Simulation summary

SrSb (P-62m), temperature: 300, mass of: Sb, mass: 67.7 / Boltzmann equation in r2SCAN, with Sb's mass set to 67.7 (remark: without scattering by electrons) / mean lattice thermal conductivity at 300 K by the Boltzmann equation in r2SCAN, with one element's mass changed 3.33 W/(m K) / lattice thermal conductivity in its best direction at 300 K by the Boltzmann equation in r2SCAN, with one element's mass changed 3.72 W/(m K) / lattice thermal conductivity in its worst direction at 300 K by the Boltzmann equation in r2SCAN, with one element's mass changed 3.14 W/(m K) / ratio of the best direction's lattice thermal conductivity to the worst's at 300 K by the Boltzmann equation in r2SCAN, with one element's mass changed 1.19 / mean lattice thermal conductivity with one isotope of each element at 300 K by the Boltzmann equation in r2SCAN, with one element's mass changed 3.34 W/(m K) / lattice thermal conductivity along a at 300 K by the Boltzmann equation in r2SCAN, with one element's mass changed 3.14 W/(m K)